Sn₂PbGeSe₈ (space group P2/m), +1.5% [100]/[010] shear strain | HSE06 | calculated band gap 0.00 eV
TiSnS₂Te₂ (space group C2) | r2SCAN | formation enthalpy -0.60 eV atom⁻¹
trigonal BaSi₂ (space group P3̄m1) | HSE06 | min. optical phonon freq. at Γ (imag. as negative) 140.2 cm⁻¹
VFeSb (space group P6₃/mmc), +3% [11̄00] uniaxial strain | PBEsol | length of lattice vector a 4.417 Å | lattice constant c 5.171 Å | ρ_calc 8.901 g/cm3 | mean nearest-neighbour (NN) spacing 2.536 Å | shortest Sb nearest-neighbour distance 2.512 Å | longest Sb–neighbour distance in the first coordination sphere 2.866 Å